According to a mean-field microkinetic model on r2SCAN+rVV10//rev-vdW-DF2 (worse than guessing on published processes), two-step thermal ALD of CoSi2 by exposure of Co/Si-terminated CoSi2(110) to the (η⁵-C5H5)Co(CO)2 precursor and then the SiH3Cl co-reactant (doses: 10 Pa for 2 s then 100 Pa for 10 s, with 5 s purges) (remark: this model missed its lab check; the precursor already loosens a ligand as it lands; the model has no sink for the precursor's carbon, so any that stays limits growth; saturation is unsure, as dense layers rebuild the surface; no growth of CoSi2; that may be false, as this functional puts deposition too far uphill) has a net Co growth per cycle at 100 °C of 0.00 atoms/nm² and a net Si growth per cycle at 100 °C of 0.00 atoms/nm².